{"compound": "alpha-gallium nitride", "system": "Fe–vacancy complex (Fe_Ga–V_N), charge 0, spin 2, about Cs symmetry, nucleus: N with 3 Ga at 1.92 to 1.95 Å and 1 Fe at 1.99 Å, 1.99 Å from the atom with the most spin", "method": "hybrid DFT (HSE06)", "¹⁴N A-tensor eigenvalue of smallest magnitude [MHz]": 2.18, "intermediate-magnitude principal value of the ¹⁴N hyperfine tensor [MHz]": 2.31, "largest-magnitude principal component of the nitrogen-14 hyperfine interaction [MHz]": 3.60, "part of the ¹⁴N hyperfine constant a_iso due to core-electron spin polarization [MHz]": -0.75}
{"compound": "amorphous In-Ga-Zn oxide (In:Ga:Zn = 4:1:1)", "system": "O atom (neighbours In at 2.05 Å (which has 5 O), In at 2.07 Å (5 O), In at 2.14 Å (4 O); 2.44 Å from the defect) at an O vacancy (charge 0; the missing O was bonded to 4 In; nearest metals In at 1.6 Å, In at 2.0 Å, In at 2.2 Å, In at 2.6 Å and Ga at 3.7 Å)", "method": "DFT (r2SCAN)", "remark": "such values missed their lab check; a learned potential made the glass; it may ionize in a larger cell", "¹⁷O C_Q [MHz]": 4.97, "electric-field-gradient (EFG) asymmetry η": 0.37}
{"compound": "SiO2", "system": "recoiling O atom, α-quartz structure, bonded to 2 Si, 180-atom cell at 0 K, kicked along [-0.37 -0.63 1 -0.83], 23° from pointing at a bonded neighbour, on a line that passes 0.6 Å from the Si atom 1.5 Å ahead, one trajectory after a recoil of 35.7 eV", "method": "HSE06 on r²SCAN geometries", "remark": "not checked against measurements", "trajectory maximum of E_pot − E_pot(perfect crystal) [eV]": 26.37}
{"compound": "Cl transfer from adsorbed Al(acac)Cl to the Al/Co-terminated CoAl(110) surface to leave adsorbed Al(acac)", "system": "acac: acetylacetonate", "method": "rev-vdW-DF2", "remark": "this method missed its lab check; the program warned about an electronic state", "activation energy from the adsorbed reactant [eV]": 0.45}
{"compound": "a-InGaZnO4 (low density, 4.75 g/cc)", "system": "In atom (bonded to 5 O; 2.81 Å from the defect) at interstitial H (charge -1; as a hydroxyl; nearest metals Zn at 2.4 Å, Zn at 2.4 Å, Zn at 2.5 Å, Zn at 2.5 Å and Ga at 2.6 Å)", "method": "DFT (r2SCAN)", "remark": "such values missed their lab check, which had only other elements; a learned potential made the glass; it may ionize in a larger cell; metals trap two of the electrons, and in HSE06 such forms are almost never as stable as charge +1; the sign means little, as η is near 1", "¹¹⁵In nuclear quadrupole coupling constant (C_Q) [MHz]": -138, "electric-field-gradient (EFG) asymmetry η": 0.93}
{"compound": "amorphous Al2O3 with 7.2×10¹⁴ OH/cm²", "system": "bis(tert-butylimido)bis(dimethylamido)molybdenum adsorbed on a full inhibitor layer of butylphosphonic acid (bound by BuPO3H2 + OH* → PC4H10O3* + H2O; 5.4 per nm²), 1.11 nm² cell", "method": "rev-vdW-DF2//r²SCAN+rVV10", "remark": "not checked against measurements; crowded by its periodic images; one patch of a glass that a learned potential made; the reference layer relaxed to a lower form; the slab has a lower form", "adsorption energy for molecular (undissociated) adsorption, negative if favourable [eV]": -0.72}
{"compound": "thermal ALD of Ru on Ru(0001) using Ru(acac)3 and N2O", "system": "doses: 10 Pa for 2 s then 100 Pa for 10 s, with 5 s purges, acac: acetylacetonate", "method": "a mean-field microkinetic model on RPBE//rev-vdW-DF2 (worse than guessing on published processes)", "remark": "this model missed its lab check; the model has no sink for the precursor's carbon, so any that stays limits growth; no growth of Ru; that may be false, as this functional puts deposition too far uphill", "net growth per cycle (GPC) of Ru at 100 °C [atoms/nm²]": 0.00, "net growth per cycle (GPC) of Ru at 200 °C [atoms/nm²]": 0.00, "net growth per cycle (GPC) of Ru at 300 °C [atoms/nm²]": 0.00, "net growth per cycle (GPC) of Ru at 400 °C [atoms/nm²]": -0.013}
{"compound": "hydroxylated m-ZrO2(-111) with 4.5 × 10¹⁴ bridging OH/cm²", "system": "reaction O-H* + MoO2Cl2 → O-MoO2Cl* + HCl at a full inhibitor layer of butylphosphonic acid (bound by BuPO3H2 + OH* → PC4H10O3* + H2O; 4.5 per nm²), 1.33 nm² cell, gas at 10 Pa", "method": "transition-state theory on rev-vdW-DF2//r²SCAN+rVV10", "remark": "not checked against measurements; from a constrained structure, not a true saddle; the final products' energy is unknown; the reference layer relaxed to a lower form; with estimated vibrations", "common logarithm of the net per-site reaction rate in s⁻¹ at 250 °C, competition from other reactions ignored": -32.4, "common logarithm of the net per-site reaction rate in s⁻¹ at 400 °C, competition from other reactions ignored": -25.6, "common logarithm of the net per-site reaction rate in s⁻¹ at 550 °C, competition from other reactions ignored": -21.2}
{"compound": "one V atom on free-standing monolayer 1T-SnS2 with one S vacancy in the upper face", "method": "r²SCAN+rVV10", "remark": "not checked against measurements; assumes that the spin changes freely", "through-plane migration barrier across the sheet from the deepest site [eV]": 2.71}
{"compound": "gaseous ZrMe", "method": "ωB97M-V//PBE0-D3(BJ)", "remark": "a ground state's spin is unsure", "spin multiplicity of the ground state": 2}
{"compound": "a free-standing (-201) film of 6 cation layers cut from β (C2/m) Ga2O3", "system": "indexed on a 12.2 × 3.0 × 5.8 Å cell, 2×1 cell, with 4 HF taken up on each face per 45 Å² cell", "method": "r²SCAN+rVV10", "remark": "not checked against measurements; sensitive to the arrangement of H; the k-mesh can miss a band edge", "mean electron affinity χ of the two faces, referenced to the bulk conduction band minimum [eV]": 3.88}
{"compound": "Si(100)-(2×1), with one H on each dimer atom", "system": "(1,3-cyclohexadiene)(p-cymene)ruthenium adsorbed, 1.18 nm² cell", "method": "r²SCAN+rVV10", "remark": "crowded by its periodic images", "supercell dipole moment change due to adsorption, positive when the positive end points to the vacuum [e Å]": 0.12, "shift in the adsorption energy due to zero-point vibrations [eV]": 0.01, "adsorption entropy ΔS_ads at 250 °C and 1 bar, harmonic approximation [J/(mol K)]": -199}